Simulation summary

Compound	Symmetry	Functional	Remark	Result
Hf7Y2N10 (1 0 2)	#12	r²SCAN	-	surface energy per unit area 1.26 J/m²
Zr11YLiO23	#1	r²SCAN	-	cell volume per atom 12.1 Å^3/atom
cubic antiperovskite BiBa3N (2 1 0)	-	r²SCAN	perhaps lowered by a distortion	surface energy per unit area 0.51 J/m²
TaSmON2	#19	r²SCAN	-	formation energy from the elements -2.21 eV atom⁻¹